Calculated properties

RbBiCl4 (C2/c)
functional: r2SCAN shifted to the HSE06 gap + SOC
onset of direct absorption at 1 per μm: 3.62 eV
computed onset above band gap: 0.03 eV
onset of direct absorption at 10 per μm: 3.68 eV
direct absorption at 589 nm: 0.00 per μm
efficiency of an ideal solar cell 0.5 μm thick by direct absorption: 0.8 %

C5H11O6P (P-1)
functional: r2SCAN+rVV10 shifted to the HSE06 gap
onset of direct absorption at 1 per μm: 7.41 eV
computed onset above band gap: 0.30 eV
onset of direct absorption at 10 per μm: 9.20 eV
direct absorption at 589 nm: 0.00 per μm
efficiency of an ideal solar cell 0.5 μm thick by direct absorption: 0.0 %